## monoclinic B6P5As (Cm)
DFT (PBEsol) results
computed smallest direct gap: 1.207 eV

## trigonal Rb2PdNiH6 (P-3m1)
OFR2 results
remark: doubtful: the gap is so narrow that the bands may be crossed or inverted
computed smallest direct gap: 0.030 eV

## ScInPbCl6 (P312)
r2SCAN meta-GGA results
computed smallest direct gap: 3.217 eV

## tetragonal digallium trisulfide (I4_1md)
HSE06 hybrid DFT results
computed smallest direct gap: 3.737 eV
observed: Ga2S3 (Cc): band gap = 3.2 eV

## monoclinic Ba2PbZr3O9 (C2), +3.6% (100) biaxial strain, out-of-plane dimension fixed
HSE06 hybrid DFT results
computed smallest direct gap: 5.024 eV

## monoclinic CCl3F3Ge (C2/m), +3% uniaxial deformation along [100], cell otherwise fixed
GW (G0W0 from r2SCAN) results
remark: doubtful: the step to a band edge, which was taken from another method's bands, may not hold here
computed smallest direct gap: 8.852 eV

## Ba4Zr3TiO12 (P4/mmm), at 6 GPa
HSE03 results
computed smallest direct gap: 3.192 eV

## tetragonal Cs2PdZnBr6 (I4/mmm)
HSE06 hybrid DFT results
computed smallest direct gap: 2.606 eV
median energy of the optical transitions: 8.363 eV